According to DFT (r2SCAN), CoHf₄ (I4/m) has a μ0M of 0.17 T and a spin polarization P at the Fermi energy of 11 %.
At the DFT (r2SCAN) level, Mo₁₂Zn₁₁CuO₄₈ (P1) shows a μ0M of 0.011 T.
According to DFT (r2SCAN), GaNi₃Ta₂ (P6₃/mmc) has a μ0M of 0.37 T and a spin polarization P at the Fermi energy of 57 %.
According to r2SCAN+rVV10, EuNa₃Br₆ (R3) has a μ0M of 0.23 T.
According to r2SCAN+rVV10, CsReH2Br8 (C2/m) has a μ0M of 0.065 T and a spin polarization P at the Fermi energy of 100 %.
At the DFT (r2SCAN) level, PaK₂F₆ (P4₂/mnm) shows a μ0M of 0.061 T.
At the r2SCAN+U level, Re₂NiRa₄O₁₂ (R3̄m) shows a μ0M of 0.085 T.
At the DFT (r2SCAN) level, Co₂Ge (P4/nmm) shows a μ0M of 0.78 T and a spin polarization P at the Fermi energy of -33 %.